DFT results

Q: What does revTPSS give for HfNbSe<sub>3</sub>Te [#6]?
A: The electronic DOS in a window of about ±0.4 eV centered on the Fermi energy is 0.490 states/eV per atom.

Task: estimate the GGA-PBEsol result for N<sub>S</sub> (site 1 of 2) in KS [#189] (1/18 substitution).
Answer: net μ<sub>spin</sub> per cell 0.999 μ_B and largest local spin magnetic moment μ<sub>spin</sub> 0.407 μ_B

Q: What does GGA-PBEsol give for Sc<sub>Zr</sub> in Zn<sub>3</sub>Zr [#221] (1/8 substitution)?
A: The substitution energy is 0.1 eV.

Q: What does r²SCAN give for the (010) surface of Ti4In [Immm] (3.9 Å film)?
A: The calculated E<sub>gap</sub> is 0.0 eV.

Q: What does PBEsol+DMFT give for O′3-type Co<sub>2</sub>Na<sub>3</sub>O<sub>6</sub>Sb(010) (slab thickness = 4.5 Å)?
A: The largest paramagnetic-state d-shell local moment at long times is 2.841 μ_B and the largest instantaneous d-electron local moment is 2.873 μ_B.

Task: estimate the HSE result for Pd<sub>2</sub>Pt<sub>5</sub>Zn [#55] (remark: doubtful: the cells may be in different spin or electronic states, so their differences needn't come from the stated change).
Answer: electronic DOS in a window of about ±0.4 eV centered on the Fermi energy 0.787 states/eV per atom

Q: What does PET-OMat-S (machine-learned potential) give for Sn<sub>In</sub> in Au<sub>2</sub>HfIn [#225] (1/8 substitution)?
A: The substitution energy is 0.4 eV.

Task: estimate the DFT-LDA result for a (110) surface slab of AlAu<sub>2</sub> (with a thickness of about 8 Å) (remark: doubtful).
Answer: work function 4.7 eV

Q: What does HISS give for NTi<sub>2</sub>V<sub>2</sub> [#123] (remark: doubtful: the cell and its end members may not have kept one structure)?
A: The mixing energy relative to Ti<sub>4</sub>N and V<sub>4</sub>N in the Pm-3m structure is -65.17 meV per atom.

Q: What does r²SCAN give for CoIrZr<sub>2</sub> [#63]?
A: The volume is 17 A^3/atom.

Task: estimate the r²SCAN result for CaO<sub>8</sub>V<sub>2</sub>Zr(100) [#119] (slab thickness = 3.5 Å).
Answer: VBM depth below vacuum 7.4 eV

Q: What does BEEF-vdW give for the (110) surface of TiAuZn2 [F-43m] (6.6 Å film) (remark: doubtful: it includes the strain energy of another functional's geometry)?
A: The surface energy γ is 1.2 J m-2.

Task: estimate the MACE-MPA-0 (machine-learned potential) result for neutral V<sub>Cd</sub> (site 1 of 3) in ordered Mg<sub>0.5</sub>Cd<sub>0.5</sub>Se [#156] (48-atom supercell, referenced to the pure elements).
Answer: formation enthalpy 2.1 eV

Q: What does r²SCAN give for Ir<sub>Pt</sub> in AlGaPt<sub>2</sub>Sr [#119] (1/10 substitution)?
A: The substitution energy is 0.9 eV.

Q: What does r²SCAN give for neutral V<sub>Fe</sub> in FeMn<sub>2</sub>Si [#139] (calculated in a cell of 32 atoms)?
A: The electronic DOS in a window of about ±0.4 eV centered on the Fermi energy is 0.752 states/eV per atom, the near-E<sub>F</sub> spin polarization is -19.30 % and the largest local spin magnetic moment μ<sub>spin</sub> is 3.404 μ_B.

Q: What does GGA-PBEsol give for AgO<sub>8</sub>ScTe<sub>2</sub> [#65]?
A: The volume is 13 A^3/atom.

Q: What does r²SCAN give for Pd3S [Cmcm]?
A: The electronic DOS in a window of about ±0.2 eV centered on the Fermi energy is 0.345 states/eV per atom.

Task: estimate the PET-OMat-S (machine-learned potential) result for Co<sub>2</sub>LaY(010) [#38] (slab thickness = 10.0 Å).
Answer: surface energy γ 1.0 J m-2

Task: estimate the SevenNet-l3i5 (machine-learned potential) result for ordered Cd<sub>0.5</sub>Hg<sub>0.5</sub>O(11-20) [#166] (slab thickness = 3.5 Å).
Answer: surface energy γ 0.3 J m-2

Task: estimate the GGA-PBEsol result for Sn4Hg2SeS2Te3 [Pm].
Answer: formation energy from the elements -0.3 eV per atom

Task: estimate the DFT-LDA result for AgGaZn<sub>2</sub>(110) [#123] (slab thickness = 4.8 Å).
Answer: electronic DOS in a window of about ±0.2 eV centered on the Fermi energy 0.303 states/eV per atom

Task: estimate the r2SCAN+D3(BJ) result for a neutral Ti vacancy in Hf2TiS2Se4 [P-3m1] (36-atom cell).
Answer: mean radial displacement of the defect's first coordination shell (positive outward) 0.056 angstrom and maximum host-atom displacement 0.132 angstrom

Task: estimate the HSE result for As<sub>2</sub>La<sub>3</sub>P(100) [#71] (slab thickness = 8.6 Å) (remark: doubtful: this k-mesh is coarse for a metal).
Answer: VBM depth below vacuum 3.7 eV

Q: What does GGA-PBEsol give for Au<sub>3</sub>Ba<sub>8</sub>Cu<sub>3</sub>Zn<sub>2</sub> [#42]?
A: The density ρ is 6.454 g/cm³, the mean distance to the closest neighbouring atom is 2.976 angstrom, the a-axis length is 9.167 angstrom, the length of lattice vector b is 9.219 angstrom, the c-axis lattice parameter is 24.49 angstrom and the average nearest-neighbor distance around Au (CN = 2) is 2.714 angstrom.